Simulation summary

MgIr2 (No. 194) by r²SCAN+rVV10 → intraband plasma frequency for a-axis polarisation 4.53 eV, ωp (E ∥ b) 4.53 eV, intraband plasma frequency for c-axis polarisation 4.16 eV, intraband plasma frequency maximised over crystal directions 4.53 eV
CaMg5Sb4 (No. 164) by strained cells' stresses (r²SCAN+rVV10) → longitudinal modulus M passed to AMSET 77 GPa
LaMnSbO6 (No. 33) by r²SCAN → elastic shear modulus 93 GPa, E-modulus 236 GPa
Zr3HgO (No. 221) by r²SCAN+rVV10 (remark: the magnetic order is undecided) → magnetization M 0.00 μB/atom
Cu2CdGeTe2S2 (C2) by r²SCAN → increase in Raman shift of the highest-energy Raman-allowed mode under a linear compression of 1% 17.5 1/cm
KNbSe2 (No. 194), temperature: 600, doping: 19 by scattering in proportion to the density of states in r²SCAN with spin-orbit coupling → S (ne = 10¹⁹ cm⁻³, T = 600 K, τ⁻¹ ∝ DOS) -494 uV/K, Seebeck coefficient at 600 K and a hole concentration of 10¹⁹ cm⁻³ (scattering rate proportional to the DOS) 272 uV/K
aluminium antimonide (AlSb) (No. 216) by HSEsol → theoretical energy band gap 1.68 eV [experiment: band gap 1.63 eV (zincblende)]
La2Zn2O5 (No. 62) by HSE06 → theoretical energy band gap 3.40 eV